non-crystalline In–Ga–Zn oxide with [In]:[Ga]:[Zn] = 2:1:2, O atom (neighbours Ga at 1.92 Å (which has 5 O), Ga at 2.05 Å (5 O), In at 2.40 Å (7 O), In at 2.44 Å (6 O)), quenched structure 1, no defects, broadening of 1 eV, energy axis shifted so the ZnO peak matches experiment; LAK with a full core hole on r2SCAN geometries (remark: such values missed their lab check; a learned potential made the glass); onset energy of the oxygen K-edge NEXAFS spectrum at the 0.25 Mb level 531.92 eV; center of mass of the O K-edge XAS spectrum between 528 and 548 eV 538.37 eV; O K-edge NEXAFS peak position (1st of 2) 533.8 eV; hν at the 2nd of 2 O K-edge absorption maxima 538.4 eV
O3 adsorbed on bare bixbyite In2O3(111), coverage 0.56 per nm², intact; r2SCAN+rVV10 (remark: the program warned about an electronic state; at best metastable, as a reacted form is lower in r2SCAN+rVV10); shortest O_ads–In_surf bond distance 2.32 angstrom; maximum change in O–O bond length upon adsorption 0.136 angstrom